DFT results

We ran HSE06 on Ga-site Mn in InGaZnO4 (indium gallium zinc oxide) (P2/m) (Ga and Zn ordered in rows, charge +2, spin 1, about Cs symmetry, nucleus: In with 6 O at 2.13 to 2.28 Å, 3.61 Å from the atom with the most spin, mean of 2 alike) (remark: the isotropic part lacks core polarization) and found that its principal ¹¹⁵In hyperfine value (smallest in size) is 4.27 MHz, its principal ¹¹⁵In hyperfine value (middle in size) is 4.43 MHz and its principal ¹¹⁵In hyperfine value (largest in size) is 8.18 MHz. When a defect pair of F in an interstitial position and F in an interstitial position in bixbyite diindium trioxide (charge -1, spin 1/2, about C1 symmetry, nucleus: In with 1 F at 2.16 Å and 6 O at 2.16 to 2.26 Å, 2.16 Å from the atom with the most spin) is calculated with HSE06 (remark: the isotropic part lacks core polarization), the principal ¹¹⁵In hyperfine value (smallest in size) is -67.4 MHz, the principal ¹¹⁵In hyperfine value (middle in size) is -69.7 MHz and the principal ¹¹⁵In hyperfine value (largest in size) is -73.2 MHz.